We ran r2SCAN on Nb6MoRu (Pm-3) and found that its mean Bader basin volume (Nb) is 16.0 Å³, its mean Bader basin volume (Mo) is 20.6 Å³ and its mean Bader basin volume (Ru) is 21.9 Å³.
When NdCuOTe (P4/nmm) is calculated with r2SCAN, the distance to the next valence band is 0.00 eV.